Q: What does r2SCAN give for DyInO3 [Pnma]?
A: The high-frequency dielectric constant is 4.24.

Task: estimate the r2SCANh result for Li5ReN4 [Pmmn, #59].
Answer: high-frequency dielectric constant 4.00, lowest zone-center optical phonon frequency 120 cm⁻¹ and highest Γ-point phonon frequency including LO–TO splitting 983 cm⁻¹

Q: What does HSE06, on the structure from r2SCAN+U give for Ca2Mn(OH)6 [P21/c, #14]?
A: The high-frequency dielectric constant is 2.83.

Task: estimate the B3LYP result for Ti2GeO6 [P-31m].
Answer: high-frequency dielectric constant 5.63, lowest zone-center optical phonon frequency -109 cm⁻¹ and highest Γ-point phonon frequency including LO–TO splitting 772 cm⁻¹

Q: What does r2SCANh give for Bi2TeO6 [Cmce, #64]?
A: The high-frequency dielectric constant is 5.10, the lowest zone-center optical phonon frequency is -112 cm⁻¹ and the highest Γ-point phonon frequency including LO–TO splitting is 845 cm⁻¹.

Q: What does r2SCAN0 give for CuZn2F5 [Cmcm, #63]?
A: The high-frequency dielectric constant is 2.33, the lowest zone-center optical phonon frequency is -98 cm⁻¹ and the highest Γ-point phonon frequency including LO–TO splitting is 561 cm⁻¹.

Q: What does r2SCAN give for Na8Si7O18 [R-3m, #166]?
A: The high-frequency dielectric constant is 2.53, the lowest optical phonon frequency is 70 cm⁻¹, the highest Γ-point phonon frequency including LO–TO splitting is 1181 cm⁻¹ and the polar coupling factor 1/ε(∞) − 1/ε(0) is 0.2668.

Task: estimate the HSE06, on the structure from r2SCAN result for CuZnW2O8 [P1, #1].
Answer: high-frequency dielectric constant 4.70

Task: estimate the r2SCAN result for scheelite-type YAsO4.
Answer: high-frequency dielectric constant 3.69, lowest zone-center optical phonon frequency 157 cm⁻¹, highest Γ-point phonon frequency including LO–TO splitting 892 cm⁻¹ and mean wavenumber of the polar vibrational modes 227 cm⁻¹

Q: What does HSE06, on the structure from r2SCAN+U give for Co(VO)2(PO4)2 [P21/c, #14]?
A: The high-frequency dielectric constant is 3.64.

Task: estimate the r2SCAN result for Sc2Zr5O13 [R3].
Answer: high-frequency dielectric constant 4.89, lowest zone-center optical phonon frequency 59 cm⁻¹, highest Γ-point phonon frequency including LO–TO splitting 720 cm⁻¹ and mean wavenumber of the polar vibrational modes 91 cm⁻¹

Q: What does B3LYP give for Cu2InBS4 [I-4, #82]?
A: The high-frequency dielectric constant is 6.63, the lowest zone-center optical phonon frequency is 71 cm⁻¹ and the highest Γ-point phonon frequency including LO–TO splitting is 602 cm⁻¹.

Q: What does HSE06, on the structure from r2SCAN+U give for Fe4Ti2O9 [Cc]?
A: The high-frequency dielectric constant is 6.02.

Q: What does PBE0 give for ordered Ba0.5Sr0.5Hf0.5Zr0.5O3 [F-43m, #216]?
A: The high-frequency dielectric constant is 4.03, the lowest zone-center optical phonon frequency is -130 cm⁻¹ and the highest Γ-point phonon frequency including LO–TO splitting is 845 cm⁻¹.

Task: estimate the r2SCAN+U result for KBaCoF6 [F-43m, #216].
Answer: high-frequency dielectric constant 2.40, lowest zone-center optical phonon frequency 86 cm⁻¹ and highest Γ-point phonon frequency including LO–TO splitting 626 cm⁻¹

Task: estimate the r2SCAN result for BaPbSi2O6 [Cmcm].
Answer: high-frequency dielectric constant 3.19, lowest zone-center optical phonon frequency 51 cm⁻¹ and highest Γ-point phonon frequency including LO–TO splitting 1159 cm⁻¹

Q: What does r2SCAN give for pyrochlore Lu2Ti2O7 [Fd-3m, #227]?
A: The high-frequency dielectric constant is 5.47, the lowest zone-center optical phonon frequency is -18 cm⁻¹ and the highest Γ-point phonon frequency including LO–TO splitting is 802 cm⁻¹.

Q: What does r2SCANh give for Lu2MoO6 [P321, #150]?
A: The high-frequency dielectric constant is 4.58, the lowest zone-center optical phonon frequency is 48 cm⁻¹ and the highest Γ-point phonon frequency including LO–TO splitting is 815 cm⁻¹.

Task: estimate the HSE06 result for BaY2O4 [Pnma, #62].
Answer: high-frequency dielectric constant 3.81, lowest zone-center optical phonon frequency 54 cm⁻¹ and highest Γ-point phonon frequency including LO–TO splitting 589 cm⁻¹

Task: estimate the PBEsol+U, on the structure from r2SCAN result for Cd3MnTe4 [Pmm2].
Answer: high-frequency dielectric constant 8.26

Q: What does HSE06 give for Ba3Sc2O6 [I4/mmm, #139]?
A: The high-frequency dielectric constant is 3.75, the lowest zone-center optical phonon frequency is 68 cm⁻¹, the highest Γ-point phonon frequency including LO–TO splitting is 690 cm⁻¹ and the mean wavenumber of the polar vibrational modes is 149 cm⁻¹.

Q: What does r2SCAN give for GaAlO3 [Pna21, #33]?
A: The high-frequency dielectric constant is 3.43.

Q: What does r2SCANh give for InAl2Sb3 [Cc, #9]?
A: The high-frequency dielectric constant is 10.70, the lowest zone-center optical phonon frequency is 45 cm⁻¹ and the highest Γ-point phonon frequency including LO–TO splitting is 327 cm⁻¹.

Q: What does B3LYP give for NaNbO3 [R-3c]?
A: The high-frequency dielectric constant is 5.08, the lowest zone-center optical phonon frequency is -211 cm⁻¹ and the highest Γ-point phonon frequency including LO–TO splitting is 918 cm⁻¹.